First-principles data

When C5H8LiNO4 [P1] is calculated with r2SCAN (remark: signs depend on the cell's orientation), the SHG coefficient d11 is -0.13 pm/V, the SHG coefficient d32 is -0.12 pm/V, the SHG coefficient d13 is 0.08 pm/V and the SHG coefficient d23 is 0.00 pm/V.
When delta-TiU2 is calculated with PBEsol + SOC, the highest phonon energy ħω_max is 36 meV.
We ran r²SCAN+U and HSE06 on tetragonal CrLaSrO4 [I4mm, No. 107] and found that its maximum e_33 over all directions is 0.56 C/m2, its maximum longitudinal piezoelectric strain coefficient is 2.5 pC/N, its largest shear piezoelectric modulus d is 4.7 pC/N, its magnitude of d_h is 0.3 pC/N, its longitudinal piezoelectric g constant maximised over direction is 18.0 mV m/N and its max. thickness-mode k² is 0.7 %.
We ran r²SCAN+U on tetragonal V2Co2SrO8 [I4_1cd, No. 110] and found that its Sr-projected ⟨ω_ph⟩ is 102 1/cm, its Co-projected ⟨ω_ph⟩ is 205 1/cm, its V-projected ⟨ω_ph⟩ is 417 1/cm and its O-projected ⟨ω_ph⟩ is 430 1/cm.
When orthorhombic ordered ZrSe1.5S0.5 [Pmn2_1, No. 31] is calculated with r²SCAN+rVV10, the root-mean-square displacement of Zr along one axis at 298 K is 0.101 Å, the root-mean-square displacement of Se along one axis at 298 K is 0.093 Å and the root-mean-square displacement of S along one axis at 298 K is 0.093 Å.
We ran r2SCAN on monoclinic AlGa2Cu8 [C2/m, No. 12] and found that its root-mean-square displacement of Cu along one axis at 0 K is 0.044 Å, its root-mean-square displacement of Ga along one axis at 0 K is 0.042 Å and its root-mean-square displacement of Al along one axis at 0 K is 0.051 Å.
When rhombohedral VAlIn2O6 [R3, No. 146] (at T = 600 K) is calculated with r²SCAN+U, the third-order anharmonic force in classically sampled thermal configurations as a percent of the harmonic force is 20, the 100 × τ_4ph⁻¹/τ_total⁻¹ for heat-carrying modes is 7 and the percentage of κ_lat carried by phonon coherences is 16.
We ran r²SCAN + SOC on electron carriers in tetragonal CuLi3O3 [P4_2/mnm, No. 136] and found that its Seebeck coefficient at 600 K and a carrier concentration of 1e+18 cm⁻³ is -723 μV/K, its Seebeck coefficient at 600 K and a carrier concentration of 1e+19 cm⁻³ is -525 μV/K, its Seebeck coefficient at 600 K and a carrier concentration of 1e+20 cm⁻³ is -329 μV/K and its Seebeck coefficient at 600 K and a carrier concentration of 1e+21 cm⁻³ is -145 μV/K.
When trigonal CdI2 [P-3m1, No. 164] (at T = 300 K) is calculated with r²SCAN+rVV10, the median phonon mean free path for heat conduction is 11 nm, the thermal-conductivity-weighted median phonon group velocity is 1.4 km/s and the median τ_ph (heat carriers) is 7.0 ps.
We ran r2SCAN on orthorhombic ZnPdSr [Pnma, No. 62] and found that its ρ (I ∥ a) at 300 K is 20 μΩ cm, its ρ_b(300 K) is 12 μΩ cm and its resistivity ρ_c at T = 300 K is 17 μΩ cm.
We ran r²SCAN+U and HSE06 on cubic FeKCs2F6 [Fm-3m, No. 225] and found that its vibrational frequency with the highest IR intensity is 450 1/cm, its I_IR of the strongest band is 1286 km/mol, its sum of IR intensities is 2120 km/mol and its highest infrared-active longitudinal optical mode frequency is 514 1/cm.
When free holes in monoclinic K2CdN12 [C2/m, No. 12] is calculated with HSE06 + SOC, the highest power factor normalised by the relaxation time at 300 K is 15 ×10¹⁰ W/(m K² s), the highest power factor normalised by the relaxation time at 600 K is 23 ×10¹⁰ W/(m K² s) and the highest power factor normalised by the relaxation time at 900 K is 26 ×10¹⁰ W/(m K² s).